Simulation summary

Compound  Space group  System  Method  Remark  Result
AlBeGaO4  No. 160  -  DFT (r2SCAN)  -  total magnetic moment per atom 0.0 Bohr magnetons per atom
As2CdCs4  No. 166  -  DFT (r2SCAN)  -  heat of formation -0.6 eV/atom
Ba2P2Zn  No. 72  -  hybrid DFT (HSE06)  -  total magnetic moment per atom 0.0 Bohr magnetons per atom
BeCN2  No. 26  -  DFT (r2SCAN)  -  average volume per atom 6 Å³/atom
Li3Mn2(PO4)3  Pna21  -  r²SCAN+U  the magnetic order is undecided  total magnetic moment per atom 0.0 Bohr magnetons per atom
magnesium selenate (MgSeO4)  No. 62  -  DFT (r2SCAN)  -  total magnetic moment per atom 0.0 Bohr magnetons per atom
BiMn2O6P  No. 63  -  r²SCAN+U  -  highest magnetic moment on any atom 4.13 μ_B; Js 0.00 T; energy of the lowest non-ferromagnetic order relative to the ferromagnetic state -15.8 meV per magnetic atom
Ba2NbNiO6  No. 166  temperature: 1600  PET-OMat, by classical dynamics at 300 K  -  linear thermal expansivity at 300 K by molecular dynamics using a universal machine-learned force field 15.6 ppm/°C
Tl2Zn3Se4  C222  -  hybrid DFT (HSE06)  -  calculated min. direct gap 1.98 eV
Hg3Pb7S10  No. 160  -  r²SCAN+rVV10  -  heat of formation -0.5 eV/atom
Fe5Ge2U3  No. 123  -  DFT (r2SCAN)  -  calculated Eg 0.0 eV
maldonite (Au2Bi)  -  -  DFT (r2SCAN)  -  incompressibility 111 GPa